Simulation summary

single GeSe sheet adopting the SnS crystal structure, at +2% strain along the zigzag axis with the other axis held, in a form with no polar shift, on the polar form's lattice | LDA (remark: not checked against measurements) | energy relative to the polar phase 30.23 meV per 4-atom cell
single GeS sheet adopting the SnS crystal structure, at +4% biaxial strain, in a form with no polar shift, on the polar form's lattice | LDA (remark: not checked against measurements) | energy relative to the polar phase 175.35 meV per 4-atom cell